Q: What does ωB97M-V//r2SCAN+rVV10 give for PH3 adsorbed on Si(111), with one H on each top Si atom (coverage 0.87 per nm², intact) (remark: not checked against measurements)?
A: The E_slab+ads − E_slab − E_ads,free is -0.16 eV.

Task: estimate the r2SCAN+rVV10 result for CF2 adsorbed on α-quartz SiO2(0001) with 9.7 geminal silanols per nm² (coverage 0.70 per nm², intact) (remark: this method missed its lab check; at best metastable, as a reacted form is lower in r2SCAN+rVV10).
Answer: E_slab+ads − E_slab − E_ads,free -0.36 eV

Task: estimate the RPBE-D3//r2SCAN+rVV10 result for GaEt3 adsorbed on chlorinated monoclinic HfO2(-111), with 2.3 terminal Cl and 6.9 bridging Cl per nm² (0.76 intact molecules per nm²) (remark: not checked against measurements).
Answer: E_slab+ads − E_slab − E_ads,free -0.65 eV